First-principles data

With PBEsol on HSE06 geometries, we obtain for the Pt_Ge defect in diamond-cubic Ge (Fd-3m) (at the measured lattice, charge +1, spin 1/2, about C3v symmetry, nucleus: Ge with 4 Ge at 2.45 Å, 6.14 Å from the atom with the most spin, mean of 3 alike) (remark: sensitive to the k-mesh) a spin-up minus spin-down electron count in the atom's Voronoi cell of 0.024 electrons.
With r²SCAN+rVV10, we obtain for (Be, Hf) co-doped layered hexagonal GaN with 12.5% Be and 12.5% Hf on the cation sites, layers held flat (zero stress, one Ga36Be6Hf6N48 special quasirandom structure (SQS)) (remark: not checked against measurements) a total energy difference with respect to the wurtzite phase of 325.4 meV per formula unit.
Calculations on the removal of one surface atom as H2O(g) on hydroxyl-terminated monoclinic HfO2(001) with 7.6 bridging OH/nm², loaded with 0.9 HCl/nm² (A = 1.05 nm² per surface cell) with rev-vdW-DF2//r²SCAN+rVV10 (remark: not checked against measurements; an upper bound) yield an energy required for removal at the least strongly held site found, any ligands being taken from the surface of 1.70 eV.
With r²SCAN+rVV10//rev-vdW-DF2, we obtain for the reaction Ni(CO)4* → Ni(CO)3* + CO* on Ni/Si-terminated NiSi(111) precovered with 7.8 Ni per nm² (1.16 nm² cell) (remark: the same calculation in rev-vdW-DF2 missed its lab check on clean surfaces' barriers; an adsorbed state may be short-lived; it may split as it lands; the saddle is mainly another motion than the bond's breaking) a forward barrier Ea,fwd, referenced to the adsorbed reactant of 0.05 eV.
Calculations on the band of the umbrella of GeH3 bonded to Si (one mode per cell) at the reacting site after the step GeH4(g) → GeH3* + H* (at the two atoms of one dimer (bare Si and bare Sn)) on clean Si(001)-2×1 (2.4 nm² cell) with rev-vdW-DF2 (remark: not checked against measurements; the product may have lower forms) yield a surface-normal component of the infrared intensity per cell of 70 km/mol.
With optB88-vdW//rev-vdW-DF2, we obtain for the decomposition of chemisorbed or physisorbed SiFCH3 to surface-bound SiCH3 and F on Co/Si-terminated CoSi2(110) (remark: the same calculation in rev-vdW-DF2 missed its lab check) a forward barrier Ea,fwd, referenced to the adsorbed reactant of 0.65 eV.
Calculations on a layer of H adatoms on Ru(10-10) (hydrogen coverage 14.4 nm⁻²) with r²SCAN+rVV10 on rescaled rev-vdW-DF2 geometries (remark: the same calculation in rev-vdW-DF2 missed its lab check on pure metals) yield an average adsorption energy per H atom with respect to ½ H2(g), negative for exothermic adsorption of -0.61 eV.
Calculations on an ordered monolayer of the phosphonic acid C11H23O3P (R-PO(OH)2 → RPO3H* + ½ H2, R = undec-10-enyl) on unmodified rhodium (111) with r²SCAN+rVV10 on rev-vdW-DF2 geometries (remark: this kind of calculation missed its lab check) yield a grafting density giving the lowest per-molecule energy (of 3.22, 4.02 and 4.6) of 4.02 molecules/nm².
Calculations on the GeH(OH)2-SiH3 + H2O2 reaction in water (Ge–Si bond oxidation, cluster model of SiGe) (stepwise oxidation mechanism, 3 additional explicit waters, etchant concentration 1 mol/L) with ωB97M-V/C-PCM//B3LYP-D4 (remark: this method missed its lab check) yield a ΔG(IM1) vs. separated reactants (bond intact, 25 °C) of 70.1 kJ/mol.
With rev-vdW-DF2, we obtain for the reaction CH3CH(CH3)OH* → CH3CH(CH2)OH* + H* on Mo(110) precovered with 1.7 PhEt per nm² (1.75 nm² cell, PhEt: ethylbenzene) (remark: this method missed its lab check on clean surfaces' barriers; the search may have missed a lower arrangement of the layer; any barrier to entering the layer is left out) an apparent activation energy relative to the gas-phase reactant of -0.06 eV.
Calculations on the 48 Ga atoms in amorphous Ga-Zn-O with Ga:Zn = 2:1 (non-defective cell, melt-quench realization 5) with HSE06 on r²SCAN geometries (remark: such values missed their lab check; a learned potential made the glass) yield a mean absolute ⁷¹Ga quadrupolar coupling constant C_Q over all sites of 16.7 MHz, a ⁷¹Ga QCC C_Q (mean magnitude over the 33 atoms with oxygen coordination number 4) of 16.4 MHz and a ⁷¹Ga QCC C_Q (mean magnitude over the 15 atoms with oxygen coordination number 5) of 17.3 MHz.
With r2SCAN, we obtain for the Ge_O defect in Ir1 O2 (P42/mnm) a partial charge on germanium from Bader analysis of 1.32 e, a local magnetic moment on Ge of 0 Bohr magnetons, a relaxation volume of 10.1 Å^3, a nearest Ge–O separation of 1.88 Å and a nearest Ge–Ir separation of 2.27 Å.